DFT results

ion-pair production in the gas phase (e + MoOClBr → MoOCl⁺ + Br⁻ + e); CCSD(T)//ωB97X-D3(BJ) (remark: not checked against measurements; some of this molecule's thresholds have a large triples correction); thermodynamic threshold energy at 0 K 8.82 eV
Pt_3 cluster on monolayer WS2, lowest-energy isomer identified, without surface reaction; GGA-PBEsol (remark: the same calculation in r2SCAN+rVV10 missed its lab check); Eb = [n E_adatom/slab − E_cluster/slab − (n − 1) E_slab]/n 0.56 eV; ΔE for detaching one adatom to infinite separation on the surface 1.36 eV; energy per metal atom referenced to the bulk phase of the metal 2.53 eV
one Ta atom on free-standing pristine monolayer 1H-TaS2; r2SCAN+rVV10 on rev-vdW-DF2 geometries (remark: this method missed its lab check; noisy, as this method makes the sheet falsely magnetic); Eb at the lowest-energy site, relative to the free atom (positive = bound) 6.95 eV; penetration transition-state energy vs. free atom -4.01 eV
an isolated pair of neutral Cl and Te atoms, lowest electronic state found, spin-unrestricted; scalar-relativistic r2SCAN; net number of unpaired electrons at 0.25 Å 1; net number of unpaired electrons at 0.3 Å 3; net number of unpaired electrons at 0.35 Å 1; net number of unpaired electrons at 0.4 Å 1; net number of unpaired electrons at 0.45 Å 1; net number of unpaired electrons at 0.5 Å 3
gaseous TaCl4(OH)⁻, doublet, anion of: tetrachloro(hydroxo)tantalum; ωB97X-D3(BJ); maximum Cl–Ta–O valence angle 123 deg
H_i in amorphous InGaZnO4 with a low mass density of 4.75 g/cm³, 168-atom cell, configuration 3, Fermi energy at the conduction band edge, ½H2 reference; HSE06 (relaxed in HSE06) (remark: a learned potential made the glass; not checked against measurements); formation energy of the most favorable site in the +1 charge state -1.03 eV; formation energy E_f at the most favorable site for charge -1, with the -1 state restricted to the hydride 0.02 eV
wurtzite AlN with O replacing N at the 180° domain wall on (21-30), IDB* with kinks 2.5 u.c. apart, migration step = shift of the existing kinks, q = +1, A_wall = 123 Å² per defect; r2SCAN+rVV10; shortest bond length of O at its most favorable position at the domain wall 1.91 Å; QTAIM (Bader) net charge of O at its lowest-energy position at the domain wall -1.79 e; shortest bond length of O in the energetically favoured domain 1.95 Å; O Bader charge in the more stable domain -1.80 e
Si(001)-2×1 with all other surface sites capped by H, band of the scissor of SiH2 bonded to Ge and Si (one mode per cell) at the reacting site after the step Si2H6(g) → Si2H5* + H* (at the two atoms of one dimer (bare Si and bare Ge)), 2.4 nm² supercell; GGA-PBEsol (remark: the product may have lower forms); harmonic frequency 868 1/cm
aqueous-phase attack of the HF2⁻ ion that cleaves the Si–N bond of Si(NH2)2F-NHSiH3 (a cluster representing silicon nitride), associative pathway, 3 additional explicit waters, etchant concentration 1 mol/L; r2SCAN-D4/SMD//B3LYP-D4 (remark: this method missed its lab check; the change with temperature is unreliable; probably overstates the barrier, as another protonated group would leave first; another path, with a much lower barrier, may be taken instead; ωB97M-V's Si-N barriers are far below those from measured etch rates); log10 of the Eyring rate constant per bond (s⁻¹) at 80 °C and 1 M etchant 4.9
CH3CH(CH2)NCHCNC(CH2)CH3* → CH3CH(CH2)NCHCNC(CH2)CH2* + H* step on the Ni-terminated δ-Ni2Si(100) slab (axes b < a < c); optB88-vdW//rev-vdW-DF2 (remark: not checked against measurements); reaction energy with each species adsorbed separately 0.41 eV
bare Co(0001), C atom (in CO; bonded to O, and to Co of the surface) of reacted W(CO)6 (split into C5O5W (on Co) and CO (on Co)), coverage 1.19 per nm²; r2SCAN+rVV10 (remark: other products may be lower); C–O bond length 1.15 Å; C–Co bond length to the surface 1.74 Å; height relative to the topmost heavy atom of the surface before adsorption 1.9 Å
α-cristobalite SiO2(101) with 4.9 single silanols per nm², band of the Si-O stretch of OH bonded to Si (mixed with the motion of the slab's own bonds; the lower in wavenumber of 2 such; one mode per cell) at the reacting site before the step O-Hf(C5H5)(NMe2)2* → O-HfH(C5H5)(NMe2)* + MeN=CH2 (earlier: HfCp(NMe2)3 binds at O-H and loses NMe2 as HNMe2), 1.6 nm² cell; rev-vdW-DF2 (remark: not checked against measurements); IIR per cell (E ⊥ surface) 27 km/mol
gas-phase reaction Sn(iPr)(NMe2)3 → SnH(iPr)(NMe2)2 + MeN=CH2; ωB97M(2)//PBE0-D3(BJ) (remark: not checked against measurements); ΔH‡ (298 K), one step 239.1 kJ mol⁻¹
Te-I, B interstitial, μi = μi(pure element) for every species; r2SCAN+rVV10 with HSE06 band edges (remark: an unsure finite-size correction; a lower state may be missing; not checked against measurements); E_form (EF at midgap) 2.39 eV; defect charge state q (EF at midgap) 1 e
gas-phase dissociative electron attachment e⁻ + AlH2(NEtMe) → AlH(NEtMe) + H⁻; CCSD(T)//ωB97X-D3(BJ) (remark: not checked against measurements); thermodynamic threshold energy at 0 K 2.94 eV
a 5-layer stack of WSe2 in AbA BcB CaC AbA BaB stacking, sites lettered from the bottom, anions in capitals; r2SCAN+rVV10; cell parameter a (kept at the isolated-layer value) 3.303 Å
an isolated pair of neutral N and Bi atoms, lowest electronic state found, relative to the separate atoms; scalar-relativistic Hartree-Fock (remark: not checked against measurements); two-body interaction energy at 0.2 Å separation 9180.5 eV; two-body interaction energy at 0.25 Å separation 5735.1 eV; two-body interaction energy at 0.3 Å separation 3736.8 eV; two-body interaction energy at 0.35 Å separation 2531.7 eV; two-body interaction energy at 0.4 Å separation 1783.5 eV; two-body interaction energy at 0.45 Å separation 1293.8 eV
P at the coincidence interface of Cu(111) with Ta-terminated trigonal Ta2N(0001), one solute atom per 0.72 nm², matched at 13:9 surface cells, rotated by 13.9°, Ta2N strained by -1.2% and -1.2%; r2SCAN meta-GGA (remark: not checked against measurements; an idealized interface, with no sites tried inside the Ta2N); E_seg at the most favorable segregation site, relative to a substitutional site in bulk Cu (negative if bound) -0.91 eV
HfO2 (amorphous, bare surface), reaction HfCl4 → HfCl3* + Cl* (dissociative adsorption), 1.19 nm² surface cell; HSE06-D3(BJ)//r2SCAN+rVV10 (remark: not checked against measurements; includes a rearrangement of the surface; one patch of a glass that a learned potential made); ΔE_ads of the pre-reaction complex (negative when bound) -2.99 eV
polar orthorhombic (space group No. 29) ZrO2 co-substituted with Y (6.25% of cation sites) and Gd (6.25% of cation sites) plus compensating O-site vacancies (3.12% of O sites), cell and ions relaxed to zero stress, single Zr28Y2Gd2O62 SQS cell, single-domain state, 1 along the long axis, 3 along P measured from the fluorite phase; r2SCAN+rVV10 (remark: not checked against measurements; a more distorted form of the stress-free polar phase is lower); piezoelectric modulus d33 -2.1 pm/V; piezoelectric modulus d31 1.8 pm/V; piezoelectric modulus d32 -3.3 pm/V; piezoelectric modulus d15 0.6 pm/V; piezoelectric modulus d24 11.7 pm/V; effective d33,f of a film clamped by its substrate, along c -2.64 pm/V
layered hexagonal (held flat) GaN with Zn on 16.7% of the cation sites and Ti on 16.7% of the cation sites, stress-free, one quasi-random Ga32Zn8Ti8N48 cell; r2SCAN+rVV10; CN_eff(Ga) 3.8; d_mean(Ga), bond length 1.959 Å; CN_eff(Zn) 3.8; d_mean(Zn), bond length 2.032 Å; CN_eff(Ti) 4.1; d_mean(Ti), bond length 1.964 Å
Cu2O(100) slab with 5.6 bridge-bonded OH per nm² (native Cu oxide model), reaction O-H* + AlMe2(OiPr) → O-AlMe2* + iPrOH (AlMe2(OiPr) = isopropoxodimethylaluminium), 1.43 nm² slab cell, gas phase at 10 Pa; transition-state theory on HSE06-D3(BJ)//r2SCAN+rVV10 (remark: r2SCAN+rVV10 missed its lab check on sticking probabilities; includes a rearrangement of the surface); Arrhenius activation energy Ea with the adsorbed state as initial state, T = 250 °C 0.39 eV; log10 of the forward rate constant from the adsorbed state (s⁻¹) at 250 °C 9.7
free-standing (100) slab of polar orthorhombic (Pca21) ZrO2 with 6 cation layers, top and bottom surfaces each with 2 NH replacing oxygen per 26 Å² cell, polar direction c; r2SCAN+rVV10 (remark: not checked against measurements); normalised mid-film polar displacement δ/δ_bulk along the bulk displacement direction 91 %; magnitude of the in-plane cation–anion polar displacement at the film center 0.264 Å; out-of-plane cation–anion polar displacement magnitude δ⊥ at the film center 0.000 Å
clean W(110), reaction MoCl5 → MoCl4* + Cl* at a full inhibitor layer of methanethiol (bound by MeSH → CH3S* + ½ H2; 8.1 per nm²), less one molecule per cell,, 1.48 nm² slab cell, gas phase at 10 Pa; transition-state theory on rev-vdW-DF2//r2SCAN+rVV10 (remark: not checked against measurements; a product has no bond to the surface, and might desorb; each molecule is taken to wait as the bound ion; the adsorbed precursor is ionized, so this holds only at about one per cell; the product can fall back, so it assumes a further step that takes 1 s; the reference layer relaxed to a lower form; with estimated vibrations); base-10 logarithm of the per-site net rate in s⁻¹ at 250 °C, assuming no competing reactions -8.1; base-10 logarithm of the per-site net rate in s⁻¹ at 400 °C, assuming no competing reactions -6.5; base-10 logarithm of the per-site net rate in s⁻¹ at 550 °C, assuming no competing reactions -6.7
amorphous In2O3, hydroxyl's O at interstitial H (charge +1); HSE06 ΔSCF on r2SCAN geometries (remark: a learned potential made the glass; some sites aren't minima in HSE06; some sites include a lasting rearrangement of the glass); intersite spread in the chemical shift of the O 1s photoelectron binding energy (1σ, 16 sites) 0.41 eV
Ir (301) (space group Fm-3m), miscut from (100), without reconstruction; GGA-PBEsol (remark: not checked against measurements); workfunction 5.25 eV [measured: Ir (fcc, Fm-3m): work function = 5.27 eV]
wurtzite BeO, substitutional C impurity at the O site; HSE06 hybrid DFT; PL band width W(300 K) for hole capture by the -2 state 0.93 eV
ZrO2 with the monoclinic P21/c structure and 6.25% cationic substitution by Ti, zero stress, one Zr30Ti2O64 special quasirandom structure (SQS); DFT-LDA; mean static relative permittivity at constant strain 20.6; ε_min^S (static, smallest principal value) 16.4; intermediate principal clamped static permittivity ε^S 21.5; highest principal static relative permittivity at constant strain 23.8
O/Rh(100) with 3.5 O atoms nm⁻² adsorbed on the originally clean surface, surface unit cell of 1.15 nm²; r2SCAN+rVV10 (remark: from a provisional projection; its electronic state is in doubt); mean O-Rh ICOHP for added oxygen bonded to 4 Rh -2.25 eV; mean ICOBI per O–Rh bond, added O with 4 Rh neighbours 0.32
bare Ru(0001), inhibitor layer of bis(dimethylamino)dimethylsilane (bound by SiMe2(NMe2)2 → SiC6H17N2* + ½ H2), 1.57 nm² cell, 0.6 molecules per nm²; r2SCAN+rVV10; ⟨d(C–Ru)⟩ for bonds to the surface 2.15 Å; ⟨d(N–Ru)⟩ for bonds to the surface 2.25 Å; average Bader partial charge of the largest surface-bound fragment of a molecule -0.20 e; dipole moment change per cell with respect to the uninhibited surface (positive end outward = positive) 1.14 e Å
surface dissociation step CH3CH(CH2)CH2* + * → CH3C(CH2)CH2* + H* on Al/Ir-terminated IrAl(110); rev-vdW-DF2; C-H bond length in the transition state (breaking bond) 1.25 Å; magnitude of the imaginary vibrational wavenumber at the saddle point, slab kept rigid 71 1/cm; net Bader charge of the adsorbate at the transition state -0.35 e; ΔE_ZPE‡ for the forward reaction -0.08 eV
gaseous PtF4; PBE0-D3(BJ) (remark: spin-orbit coupling is treated only roughly); magnitude of the electric dipole moment, μ 0.00 D; HOMO level -9.90 eV; calculated HOMO/LUMO gap, ΔE(H-L) 2.74 eV; zero-point energy (ZPE) 22.8 kJ mol⁻¹; S° at 298 K 329 J/(mol K)